Computed values

| formula | space group | case | functional | remark | ionization energy [eV] |
|---|---|---|---|---|---|
| ZnMoO4 | P2/c | (110) surface, 7.2 Å film | hybrid DFT (HSE06) | - | 9.04 |
| Ag2TeS | Cmc21 | (100) surface, 4.4 Å film | hybrid DFT (HSE06) | - | 5.51 |
| lanthanum vanadate (LaVO₄) | I4₁/a | (001) face, 11.9 Å thick film | DFT (r2SCAN) | - | 7.06 |
| NaCuC₂ | P4/mmm | (110) face, 15.8 Å thick film | DFT-PBEsol | - | 5.19 |
| In₅PAsSb₃ | Imm2 | (010) face, 8.9 Å thick film | DFT (LDA) | - | 4.76 |
| HfZrSnSe₆ | R3 | two-dimensional crystal, 2L | optB88-vdW | - | 6.08 |
| cobaltite (cobalt sulfarsenide) | - | (010) face, 11.0 Å thick film | DFT (LDA) | - | 4.93 |
| ordered GaP₀.₆As₀.₄ | Imm2 | (100) face, 7.8 Å thick film | LDA+SOC | - | 5.39 |
| ordered ZnSe₀.₂Te₀.₈ | I-4m2 | (100) face, 4.2 Å thick film | DFT (LDA) | - | 5.57 |
| MgHg₂Zn₂Te₅ | Imm2 | (100) face, 8.9 Å thick film | DFT-PBEsol | - | 5.06 |
| half-Heusler TiNiGe | F-43m | (110) surface, 7.9 Å film | r2SCAN+rVV10 | - | 4.30 |
| Mg2Zn2Se3Te | Cm | (010) surface, 10.4 Å film | MS1 | - | 5.95 |
| CuTa2O6 | Imm2 | (100) surface, 11.3 Å film | DFT (r2SCAN) | - | 7.01 |
| HfPo | P6₃/mmc | (10-10) face, 12.8 Å thick film | TASK | - | 3.20 |
| SrO₃ | Aea2 | (100) face, 8.8 Å thick film | DFT-PBEsol | - | 4.03 |
| ilmenite-type zinc metasilicate | - | (11-20) face, 4.8 Å thick film | hybrid DFT (HSE06) | - | 7.95 |
| Bi₂Sb₄SeTe₈ | C2/m | two-dimensional crystal, 1-layer-thick film | SG4 | - | 4.89 |
| GeSSe | Pmm2 | sheet, 2 layers | r2SCAN+rVV10 | doubtful | 4.44 |
| Cs₂MoOBr₅ | I4mm | (100) face, 7.5 Å thick film | DFT-PBEsol | - | 5.40 |
| CaSn₂Te₃ | P-3m1 | (10-10) face, 3.9 Å thick film | DFT (r2SCAN) | - | 4.84 |
| LiNbO2 | R3m | (11-20) surface, 10.1 Å film | hybrid DFT (HSE06) | - | 3.32 |
| Ca₄AgCuN₂ | Amm2 | (010) face, 3.5 Å thick film | DFT-PBEsol | - | 2.60 |
| TiSnS₄ | Imma | (110) face, 5.0 Å thick film | revTPSS | - | 6.09 |
| FrPbBi | Imm2 | (100) surface, 10.3 Å film | DFT-PBEsol | - | 3.06 |